{"formula": "amorphous Nb₂₀.₄Hf₆.₈Ta₂.₄O₇₀.₅", "xc": "r²SCAN with HSE06's shift", "remark": "a learned potential made the glass", "calculated Tauc gap [eV]": 4.18, "refractive index at 633 nm": 2.115}
{"formula": "amorphous germanium-antimony-selenium-sulfur (36 at.% Ge, 15 at.% Sb, 44 at.% Se and 5 at.% S)", "xc": "r²SCAN with HSE06's shift", "remark": "a learned potential made the glass; this method failed a lab check: Tauc gap, between like materials", "calculated Tauc gap [eV]": 0.804}
{"formula": "amorphous silicon-arsenic-antimony-selenium (9 at.% Si, 44 at.% As, 17 at.% Sb and 30 at.% Se)", "xc": "r²SCAN with HSE06's shift", "remark": "a learned potential made the glass; this method failed a lab check: Tauc gap, between like materials", "calculated Tauc gap [eV]": 0.925}
{"formula": "amorphous germanium-silicon-tellurium (47 at.% Ge, 17 at.% Si and 36 at.% Te)", "xc": "r²SCAN with HSE06's shift", "remark": "a learned potential made the glass; this method failed a lab check: Tauc gap, between like materials", "calculated Tauc gap [eV]": 0.519}
{"formula": "amorphous Al₂₅.₆Hf₁₂O₆₂.₄", "xc": "r²SCAN with HSE06's shift", "remark": "a learned potential made the glass", "calculated Tauc gap [eV]": 5.85, "refractive index at 633 nm": 1.842}
{"formula": "amorphous La₁₆.₉Sc₁₄.₇Hf₁₁.₇O₂₈.₃N₂₈.₃", "xc": "r²SCAN with HSE06's shift", "remark": "a learned potential made the glass", "calculated Tauc gap [eV]": 3.08, "refractive index at 633 nm": 2.444}
{"formula": "amorphous Si₂₉.₄Al₁₀.₁B₂.₅O₁₈.₆N₃₉.₄", "xc": "r²SCAN with HSE06's shift", "remark": "a learned potential made the glass", "calculated Tauc gap [eV]": 4.69, "refractive index at 633 nm": 1.903}
{"formula": "amorphous Si₂₀.₁B₁₃.₅Ca₂.₉O₆₃.₄", "xc": "r²SCAN with HSE06's shift", "remark": "a learned potential made the glass", "calculated Tauc gap [eV]": 7.32, "refractive index at 633 nm": 1.490}
{"formula": "amorphous germanium-antimony-tellurium (36 at.% Ge, 27 at.% Sb and 37 at.% Te)", "xc": "r²SCAN with HSE06's shift", "remark": "a learned potential made the glass; this method failed a lab check: Tauc gap, between like materials", "calculated Tauc gap [eV]": 0.347}
{"formula": "amorphous Ta₂₄Zr₂.₉Si₂.₃O₇₀.₇", "xc": "r²SCAN with HSE06's shift", "remark": "a learned potential made the glass", "calculated Tauc gap [eV]": 4.79, "refractive index at 633 nm": 2.046}
{"formula": "amorphous Si71Al29 oxide", "xc": "r²SCAN with HSE06's shift", "remark": "a learned potential made the glass", "calculated Tauc gap [eV]": 6.76, "refractive index at 633 nm": 1.508}
{"formula": "amorphous Hf₁₅.₂Ba₁₃.₆Ti₉.₁O₆₂.₁", "xc": "r²SCAN with HSE06's shift", "remark": "a learned potential made the glass", "calculated Tauc gap [eV]": 4.86, "refractive index at 633 nm": 1.981}
{"formula": "amorphous Ta60Hf22Ti18 oxide", "xc": "r²SCAN with HSE06's shift", "remark": "a learned potential made the glass", "calculated Tauc gap [eV]": 4.47, "refractive index at 633 nm": 2.129}
{"formula": "amorphous Ta₂₆.₃Te₂.₆O₇₁.₁", "xc": "r²SCAN with HSE06's shift", "remark": "a learned potential made the glass", "calculated Tauc gap [eV]": 4.36, "refractive index at 633 nm": 2.098}
{"formula": "amorphous germanium-arsenic-selenium-sulfur (17 at.% Ge, 19 at.% As, 59 at.% Se and 5 at.% S)", "xc": "r²SCAN with HSE06's shift", "remark": "a learned potential made the glass; this method failed a lab check: Tauc gap, between like materials", "calculated Tauc gap [eV]": 1.75}
{"formula": "amorphous Ge52Zr30Ta18 oxide", "xc": "r²SCAN with HSE06's shift", "remark": "a learned potential made the glass", "calculated Tauc gap [eV]": 5.16, "refractive index at 633 nm": 1.909}
{"formula": "amorphous Ge39Te54Se7", "xc": "r²SCAN with HSE06's shift", "remark": "a learned potential made the glass; this method failed a lab check: Tauc gap, between like materials", "calculated Tauc gap [eV]": 0.419}
{"formula": "amorphous Hf₉.₉Si₉.₉Ta₇.₉Al₅.₃O₆₇.₁", "xc": "r²SCAN with HSE06's shift", "remark": "a learned potential made the glass", "calculated Tauc gap [eV]": 5.29, "refractive index at 633 nm": 1.844}
{"formula": "amorphous germanium-arsenic-tellurium-selenium (5 at.% Ge, 17 at.% As, 29 at.% Te and 49 at.% Se)", "xc": "r²SCAN with HSE06's shift", "remark": "a learned potential made the glass; this method failed a lab check: Tauc gap, between like materials", "calculated Tauc gap [eV]": 1.14}
{"formula": "amorphous Al40Hf30Si30 oxide", "xc": "r²SCAN with HSE06's shift", "remark": "a learned potential made the glass", "calculated Tauc gap [eV]": 6.05, "refractive index at 633 nm": 1.748}
{"formula": "amorphous germanium-antimony-tellurium-selenium (25 at.% Ge, 8 at.% Sb, 17 at.% Te and 50 at.% Se)", "xc": "r²SCAN with HSE06's shift", "remark": "a learned potential made the glass; this method failed a lab check: Tauc gap, between like materials", "calculated Tauc gap [eV]": 1.26}
{"formula": "amorphous Si26Se62Te12", "xc": "r²SCAN with HSE06's shift", "remark": "a learned potential made the glass; this method failed a lab check: Tauc gap, between like materials", "calculated Tauc gap [eV]": 1.47}
{"formula": "amorphous Sn₁₉.₂In₁₃.₆W₂.₁O₆₅.₁", "xc": "r²SCAN with HSE06's shift", "remark": "a learned potential made the glass", "calculated Tauc gap [eV]": 2.59, "refractive index at 633 nm": 2.068}
{"formula": "amorphous Si oxynitride with 55% N", "xc": "r²SCAN with HSE06's shift", "remark": "a learned potential made the glass", "calculated Tauc gap [eV]": 4.80, "refractive index at 633 nm": 1.821}